First-principles data

- BaCa3Pd (I4mm, no. 107): rVV10 (remark: doubtful: it includes the strain energy of another functional's geometry) heat of formation -0.31 eV/atom
- YTiIr2Al (I-4m2, no. 119): optB86b-vdW (remark: doubtful: it includes the strain energy of another functional's geometry) heat of formation -0.89 eV/atom
- Cs2BaCdHgS4 (Cm): DFT-PBEsol heat of formation -1.12 eV/atom
- Ti2Ta2Ru3Cu (R3m): r2SCAN+D3(BJ)-ATM (remark: doubtful: it includes the strain energy of another functional's geometry) heat of formation -0.44 eV/atom
- BaAlP2O8 (P-3m1, no. 164): DFT-PBEsol heat of formation -2.60 eV/atom
- Ba2ZnCdO2S2 (Cm, no. 8): SevenNet-0+D3(BJ) (machine-learned potential) heat of formation -1.80 eV/atom
- HfNbZr2Ti4As4 (Amm2): AM05 (remark: doubtful: it includes the strain energy of another functional's geometry) heat of formation -0.94 eV/atom
- Hf3TiS5Se3 (Cm, no. 8), two-dimensional (2D) nanosheet, 1 layer: rVV10 heat of formation -1.38 eV/atom
- Ta2W3S8Se2 (Cm, no. 8): PET-MAD-S 1.6 (machine-learned potential) (remark: doubtful: it includes the strain energy of another functional's geometry) heat of formation -1.00 eV/atom
- Mn5FeCo4 (P4/mmm): PET-OMat-S (machine-learned potential) heat of formation -0.03 eV/atom
- TaMo3Se8 (Pm): r2SCAN-L (remark: doubtful: it includes the strain energy of another functional's geometry) heat of formation -0.75 eV/atom
- CuZnCdInS4 (I-4, no. 82): vdW-DF3-opt1 heat of formation -0.69 eV/atom
- Pb2Cd2S3Te (Cm, no. 8): DFT-r2SCAN heat of formation -0.61 eV/atom
- Cs4K4Te3Se (I4mm, no. 107): PET-OMat-S (machine-learned potential) heat of formation -1.05 eV/atom
- Y6AuAg5 (P2/m): DFT-HSE06 (remark: doubtful: it includes the strain energy of another functional's geometry) heat of formation -0.45 eV/atom
- CaTiF6 (C2/m, no. 12): DFT-r2SCAN heat of formation -3.92 eV/atom